DFT results

[HSE06+BSE] tetragonal YOF [P4/nmm]: ground-state direct-exciton binding energy = 1.267 eV, excitation energy of the lowest-lying bright excitonic state = 5.933 eV, refractive index at 589 nm including excitonic effects = 1.823; vs measured: refractive index 1.728 (tetragonal, at 589 nm, middle principal value)
[DFT (r2SCAN)] MgZrRuRh [F-43m, cubic]: formation enthalpy = -0.60 eV/atom
[DFT-PBEsol] CuAl3 [P-3m1, trigonal]: electron-phonon resistivity at 300 K = 4.6 micro-ohm cm
[DFT (r2SCAN)] Na2HfO3 (sodium hafnate) [C2/c, monoclinic]: volume per atom = 14.7 Å^3/atom
[sX-LDA] Mg7In [Fm-3m, cubic]: calculated Eg = 0.00 eV
[r2SCAN0] Au3NbTe4 [P-43m, cubic], -3% equibiaxial strain in (110), other strain components zero: calculated Eg = 2.23 eV
[DFT (r2SCAN)] W2O3 (tungsten(III) oxide) [R-3c, rhombohedral]: density ρ = 13.06 g/cm^3, average nearest-neighbor distance = 2.071 Å, cell length a = 4.603 Å, unit cell dimension c = 17.28 Å, mean W–neighbor distance (6 nearest neighbors) = 2.102 Å
[vdW-DF2] KInH2F4 [I422, tetragonal] (remark: without LO-TO splitting): highest-frequency Γ mode without LO–TO splitting = 1310 1/cm
[SG4] LaCuSnS3 [P21/m, monoclinic]: volume per atom = 22.4 Å^3/atom
[PET-OMAD-S (machine-learned potential)] AuCu2In [P4/mmm]: formation enthalpy = -0.05 eV/atom
[DFT-PBEsol] ScZr4In [Cmmm, orthorhombic]: θD^el = 265.2 K
[GFN1-xTB (tight binding)] Ni3Si (trinickel silicide) [Pm-3m, cubic], +1% [110] uniaxial strain: volume per atom = 12.7 Å^3/atom